Calculated properties

According to DFT (LDA), one monolayer of SiGeS₂ in the SnS structure type, oriented with Si,S above and Ge,S below (structural relaxation initialized in a polar state) (remark: not checked against measurements; another form is lower than the polar one) has a lattice constant along the armchair axis of 4.315 Å, a lattice constant along the zigzag axis of 3.441 Å, a thickness between its outer atomic planes of 2.48 Å, a polar displacement of the metals along the armchair axis of 0.560 Å and an electrostatic potential step (vacuum above minus below) of -0.594 V.